{"formula": "ordered Mg₀.₅Hg₀.₅Te", "sg": "#12", "xc": "MACE-MPA-0 (machine-learned potential)", "Voigt–Reuss–Hill shear modulus [GPa]": 9.33, "polycrystalline Young's modulus (Hill) [GPa]": 24.91, "Poisson's ratio (Voigt–Reuss–Hill average)": 0.335, "aggregate compressional wave velocity VP [km/s]": 2.436, "isotropic aggregate VS [km/s]": 1.214, "elastic-constant Debye temperature TD [K]": 128.4}
{"formula": "ZnHOF", "sg": "#160", "case": "started as R3m", "xc": "SOGGA11", "formation energy from the elements [eV/atom]": -1.37}
{"formula": "MgSnP2", "sg": "I-42d", "xc": "HSE06", "calculated electronic band gap [eV]": 2.13}
{"formula": "Li2Be2PAs", "sg": "P-6m2", "xc": "RPA@r2SCAN", "formation energy from the elements [eV/atom]": -0.60}
{"formula": "YCu₄Ag intermetallic", "sg": "#216", "xc": "GAM", "calculated electronic band gap [eV]": 0.00}
{"formula": "rubidium scandium sulfide (RbScS₂)", "sg": "#194", "xc": "LDA", "remark": "without LO-TO splitting", "top zone-centre optical mode [cm-1]": 370}
{"formula": "ordered Al₀.₆₂₅In₀.₃₇₅", "sg": "#38", "xc": "PBEsol", "average distance between In and its 12 nearest neighbours [Å]": 3.260}
{"formula": "RhCu₂ intermetallic", "sg": "#12", "xc": "PBEsol", "wavenumber of the lowest-lying optical phonon at the Brillouin zone centre (negative if imaginary) [cm-1]": 112.4}
{"formula": "Mg3Cu2Pb", "sg": "P4/mmm", "xc": "LDA", "calculated electronic band gap [eV]": 0.00}
{"formula": "RhPdZnAl intermetallic", "sg": "#99", "case": "+3% uniaxial strain along [110]", "xc": "rVV10", "density of states within about 0.2 eV of the Fermi energy [states/eV per atom]": 0.314, "average band velocity magnitude at EF [10⁵ m/s]": 5.894, "strain energy per atom [meV atom⁻¹]": 7.238, "uniaxial stress σ (positive in tension) [GPa]": 5.548}
{"formula": "sodium metaaluminate", "sg": "#122", "xc": "vdW-DF", "calculated direct gap Eg,dir [eV]": 4.300}
{"formula": "cesium yttrium oxide (CsYO₂)", "sg": "#166", "xc": "PBEsol", "elastic-constant Debye temperature TD [K]": 361.1}
{"formula": "BaGeP₂", "sg": "#122", "xc": "r2SCAN", "formation energy from the elements [eV/atom]": -0.71}
{"formula": "platinum indium sulfide (Pt₃In₂S₂)", "sg": "#166", "case": "on the lattice of Rh3In2S2", "xc": "r2SCAN", "room-temperature resistivity [μΩ cm]": 66.2}
{"formula": "Cs₂Cd₂SSe₂", "sg": "#12", "case": "on the lattice of Rb2Cd2SSe2", "xc": "optB86b-vdW", "calculated direct gap Eg,dir [eV]": 1.430}
{"formula": "Ca₂Co₂BSi", "sg": "#71", "case": "-3% biaxial strain in the (100) plane", "xc": "r2SCAN", "mean atomic volume [Å^3/atom]": 17.1}
{"formula": "ScVO₂Cl₂", "sg": "#25", "xc": "rVV10", "mean atomic volume [Å^3/atom]": 17.5}
{"formula": "ZrPtRuZn", "sg": "F-43m", "xc": "r2SCAN", "crystal density [g/cm³]": 11.94, "mean nearest-neighbour distance [Å]": 2.735, "a [Å]": 6.316, "average of the 8 shortest interatomic distances from the Ru site [Å]": 2.735}
{"formula": "Ge₃PbC₄", "sg": "#6", "xc": "PBEsol", "d_avg (Pb site to first-shell neighbours) [Å]": 2.855}
{"formula": "ScPtCuZn intermetallic", "sg": "#216", "xc": "HSE06", "calculated electronic band gap [eV]": 0.00}
{"formula": "SrIrGe2", "sg": "R-3m", "xc": "HSE12s", "remark": "without LO-TO splitting", "top zone-centre optical mode [cm-1]": 203}
{"formula": "CuInSiSe₄", "sg": "#82", "xc": "mBJ", "conduction-band effective mass [m₀]": 0.25}
{"formula": "GeSn₄C", "sg": "#8", "xc": "HSE06", "remark": "without LO-TO splitting", "top zone-centre optical mode [cm-1]": 615}
{"formula": "YGaO2Se", "sg": "P4mm", "xc": "PBEsol", "conduction-band effective mass [m₀]": 0.20}
{"formula": "Nb₆RuIr intermetallic", "sg": "#200", "xc": "PET-OMAD-S (machine-learned potential)", "formation energy from the elements [eV/atom]": -0.30}
{"formula": "Al₃PAs₂", "sg": "#156", "case": "at 6 GPa", "xc": "HSE06+BSE", "BSE refractive index at 589 nm": 3.195}
{"formula": "Pt₂RhCu₃ intermetallic", "sg": "#123", "xc": "PBEsol", "formation energy from the elements [eV/atom]": -0.01}
{"formula": "CoNiCu", "sg": "P3m1", "xc": "r2SCAN", "formation energy from the elements [eV/atom]": 0.06}
{"formula": "Mg2Zn2S3Te", "sg": "R3m", "case": "+0.75% biaxial strain in the (0001) plane", "xc": "PBEsol", "strain energy per atom [meV atom⁻¹]": 0.850, "⟨σ∥⟩ (tension positive) [GPa]": 0.781}
{"formula": "Ti2GeAsTe2", "sg": "P-4m2", "xc": "HSE06+D3(BJ)", "mean atomic volume [Å^3/atom]": 19.1}
{"formula": "RhZn2Ga", "sg": "P63/mmc", "xc": "PET-OMat-S (machine-learned potential)", "Voigt–Reuss–Hill shear modulus [GPa]": 36.42, "polycrystalline Young's modulus (Hill) [GPa]": 98.44, "C11 [GPa]": 177.6, "C12 [GPa]": 110.7, "C13 [GPa]": 71.66, "C33 [GPa]": 147.2}
{"formula": "Ga₄B₂As₃Sb₃", "sg": "#156", "case": "+0.5% biaxial strain in the (0001) plane", "xc": "B1WC", "mean atomic volume [Å^3/atom]": 22.2}